First-principles data

reaction Mo(PhEt)* → Mo* + PhEt* on Mo(110), PhEt: ethylbenzene by harmonic transition-state theory on r2SCAN+rVV10//rev-vdW-DF2 (remark: the same calculation in rev-vdW-DF2 missed its lab check on barriers) -> log10(k_f/s⁻¹) at 200 °C 7.4, log10(k_f/s⁻¹) at 300 °C 8.4, log10(k_f/s⁻¹) at 400 °C 9.1, log10 of the reverse rate coefficient in s⁻¹ per surface site at 300 °C, for unit coverages of the reacting species 8.1
the gas-phase dissociative electron attachment e⁻ + Pd(PF3)2 → Pd(PF3) + PF3⁻ by r2SCAN-D4//ωB97X-D3(BJ) (remark: not checked against measurements) -> thermochemical threshold E_th(0 K) 1.64 eV